r²SCAN predicts that a (110)-oriented surface of Ba$_3$Ge$_2$Zn$_4$ (space group C2/m) (16.5 Å thick film) has a surface energy of 0.79 J/m².

SevenNet-0 (machine-learned potential) predicts that a (110)-oriented surface of MgNi$_4$Sc$_5$ (space group P4/mmm) (6.7 Å thick film) has a surface energy of 1.13 J/m².

GGA-PBEsol predicts that the (100) surface of HfSnSe2Te2 (space group C2/m) (6.2 Å film) has a surface energy of 0.06 J/m².

r²SCAN predicts that the (001) surface of YAuSi (space group Pnma) (3.9 Å film) (remark: doubtful: it includes the strain energy of another functional's geometry) has a surface energy of 1.47 J/m².

r²SCAN gives a (101)-oriented surface of AlRu$_4$Ti$_5$ (space group P4/mmm) (12.0 Å thick film) a surface energy of 2.74 J/m².

HSE gives the (11-20) surface of AuAgCuIn (space group P3m1) (4.5 Å film) (remark: doubtful: it includes the strain energy of another functional's geometry) a surface energy of 0.74 J/m².

HSE03 predicts that a (100)-oriented surface of Al$_2$CaTe$_4$ (space group P4/nbm) (12.0 Å thick film) (remark: doubtful: it includes the strain energy of another functional's geometry) has a surface energy of 0.14 J/m².

r²SCAN gives a (10$\bar{1}$0)-oriented surface of beta-niobium hemicarbide (20.2 Å thick film) a surface energy of 3.09 J/m².

EAM (force field) predicts that a (100)-oriented surface of Al$_5$Ni$_2$Zr (space group I4/mmm) (4.0 Å thick film) has a surface energy of 1.20 J/m².

HSE predicts that the (010) surface of RbSnCl3 (space group Amm2) (19.0 Å film) (remark: doubtful: it includes the strain energy of another functional's geometry) has a surface energy of -0.06 J/m².

HSE predicts that the (311) surface of RuRh3 (space group Pm-3m) (9.1 Å film) (remark: doubtful: it includes the strain energy of another functional's geometry) has a surface energy of 2.83 J/m².

GGA-PBEsol predicts that a (110)-oriented surface of Cs$_2$F$_6$KNi (space group Fm$\bar{3}$m) (12.5 Å thick film) (remark: doubtful) has a surface energy of 0.31 J/m².